Simulation summary

Ba2MgCu2 (space group P4/mbm), neutral Cu vacancy, 40-atom cell, from the pure elements by r2SCAN+SOC (remark: doubtful: it includes the strain energy of another functional's geometry) → formation energy -0.34 eV